With DFT (LDA), we obtain for a 5-layer stack of WS2 in AbA BcB CaC AbA BaB stacking (sites labeled bottom to top, uppercase for anions and lowercase for cations) (remark: not checked against measurements) a change in average atomic-site electrostatic potential from layer 1 to layer 2 (numbered from the bottom up) of -66.7 mV, a change in average atomic-site electrostatic potential from layer 2 to layer 3 (numbered from the bottom up) of -79.0 mV, a change in average atomic-site electrostatic potential from layer 3 to layer 4 (numbered from the bottom up) of -79.1 mV and a change in average atomic-site electrostatic potential from layer 4 to layer 5 (numbered from the bottom up) of -13.0 mV.